Within DFT-PBEsol, Tl2ZnSiTe4 [I-42m] is found to have a formation energy from the elements of -0.2 eV/atom.

Within r2SCAN+rVV10, a nanosheet of PbB2O3F2 [P31m, #157] (1 layer thick) is found to have a formation energy from the elements of -2.4 eV/atom.

Within DFT-PBEsol, Mg2Cd3S4Te [R3m] is found to have a formation energy from the elements of -0.8 eV/atom.

MoW2Pt6Cu3 [Cmmm, #65] was studied in optPBE-vdW, where its formation energy from the elements equals -0.3 eV/atom.